Computed values

[transition-state theory on optB88-vdW//r²SCAN+rVV10] amorphous Si3N4, surface groups: 4.3 NH2/nm² + 4.3 NH/nm², reaction N-H* + Mo(NMe2)4 → N-Mo(NMe2)3* + HNMe2 (Mo(NMe2)4 = tetrakis(dimethylamido)molybdenum) at a full inhibitor layer of acetylacetone (enol) (bound by Hacac + NH2* → C5H7O2* + NH3; 3.4 per nm²), A = 1.16 nm², P = 10 Pa (remark: not checked against measurements; from a constrained structure, not a true saddle; its edge-sharing tetrahedra may be unusually reactive; its electronic state is in doubt; one patch of a glass that a learned potential made; the slab has a lower form; with estimated vibrations): log10 of the rate constant of the reaction from the adsorbed state in s⁻¹ (250 °C) = -58.2
[transition-state theory on HSE06-D3(BJ)//r²SCAN+rVV10] amorphous Al2O3 surface with an OH density of 7.2 nm⁻², reaction O-H* + HfCl4 → O-HfCl3* + HCl at a full inhibitor layer of butylphosphonic acid (bound by BuPO3H2 + OH* → PC4H10O3* + H2O; 5.4 per nm²), A = 1.11 nm², P = 10 Pa (remark: not checked against measurements; from a constrained structure, not a true saddle; one patch of a glass that a learned potential made; the reference layer relaxed to a lower form; the slab has a lower form; with estimated vibrations): log10 of the rate constant of the reaction from the adsorbed state in s⁻¹ (250 °C) = -50.1
[transition-state theory on optB88-vdW//r²SCAN+rVV10] amorphous SiO2 surface with an OH density of 4.1 nm⁻², reaction O-H* + Mo(cht)(CO)3 → O-Mo(CO)3(cht·H)* (Mo(cht)(CO)3 = tricarbonyl(cycloheptatriene)molybdenum) at a full inhibitor layer of trimethoxy(propyl)silane (bound by Si(nPr)(OMe)3 + H* → SiC5H13O2* + CH4O; 2.8 per nm²), A = 1.45 nm², P = 10 Pa (remark: not checked against measurements; from a constrained structure, not a true saddle; one patch of a glass that a learned potential made; the slab has a lower form; with estimated vibrations): log10 of the rate constant of the reaction from the adsorbed state in s⁻¹ (250 °C) = -13.7
[transition-state theory on rev-vdW-DF2//r²SCAN+rVV10] bare Ru(0001), reaction [C2H3N3]* + Ru(tmm)(CO)3 → [C2H3N3]Ru(tmm)(CO)2* + CO (Ru(tmm)(CO)3 = tricarbonyl(trimethylenemethane)ruthenium) at a full inhibitor layer of 1,2,4-triazole (bound by triazole → C2H3N3*; 3.8 per nm²), less one molecule per cell,, 1.57 nm² cell, gas at 10 Pa (remark: not checked against measurements; from a constrained structure, not a true saddle; the rate leaves out the wait in a deeper state, so may be far too fast; the top may be a constrained point on the way into the layer; with estimated vibrations): log10 of the rate constant of the reaction from the adsorbed state in s⁻¹ (250 °C) = 9.5